DFT results

compound	system	method	remark	result
dimerized Si(100) slab (2×1 reconstruction, one terminal H per dimer atom)	band of the bend of CH bonded to two C (the 7th highest in wavenumber of 9 such; one mode per cell) at the reacting site after the step Si-H* + SiPh(OMe)3 → Si-SiPh(OMe)2* + MeOH, 1.2 nm² supercell	PBEsol	not checked against measurements; the product may have lower forms; rough, from few k-points	infrared intensity (per cell, summed over both in-plane directions) 0.6 km/mol
amorphous Ga-Zn oxide (Ga:Zn = 1:2)	O atom (neighbours Ga at 1.89 Å (which has 5 O), Ga at 1.93 Å (5 O), Zn at 1.95 Å (4 O), Zn at 2.38 Å (4 O); 3.98 Å from the defect) at an O vacancy holding two H (charge 0; as two H on metals; the missing O was bonded to 2 Ga and 1 Zn; nearest metals Zn at 1.7 Å, Ga at 2.3 Å, Ga at 2.3 Å, Zn at 3.4 Å and Ga at 3.4 Å)	LAK ΔSCF on r²SCAN geometries	not checked against measurements; a learned potential made the glass	core-level O 1s binding-energy shift (relative to its element's mean in the defect-free film) 0.14 eV